HSE06 gives Ti2PbO5 (Pmmn) a theoretical least direct gap of 3.98 eV and a theoretical band gap with spin-orbit coupling of 3.74 eV.